Within r²SCAN, amorphous silicon-nitrogen-oxygen (74 at.% Si, 17 at.% N and 9 at.% O, 2.383 g/cm3) (remark: a learned potential made the glass) is found to have a DC dielectric constant of 13.7. amorphous Si29.6Ba5.6O64.8 was studied in r²SCAN (remark: a learned potential made the glass), where its DC dielectric constant equals 5.79. amorphous Al33Li11.6O55.4 was studied in r²SCAN (remark: a learned potential made the glass), where its DC dielectric constant equals 7.82. Within r²SCAN, amorphous Sn15.5In10Al9.2Ga2.2O63.1 (remark: a learned potential made the glass) is found to have a DC dielectric constant of 14.7. Within r²SCAN, amorphous HfO2–Ta2O5 (96.4 mol% HfO2, 3.6 mol% Ta2O5) (remark: a learned potential made the glass) is found to have a DC dielectric constant of 20.4. amorphous Si26.3Ca8.4Y5.2O42.7N17.4 was studied in r²SCAN (remark: a learned potential made the glass), where its DC dielectric constant equals 9.74. amorphous Al38.8Sc4.3O41.6N15.4 was studied in r²SCAN (remark: a learned potential made the glass), where its DC dielectric constant equals 10.2. Within r²SCAN, amorphous SnO2-ZnO-In2O3 (molar ratio 48.3:36.8:14.9) (remark: a learned potential made the glass) is found to have a DC dielectric constant of 14.1.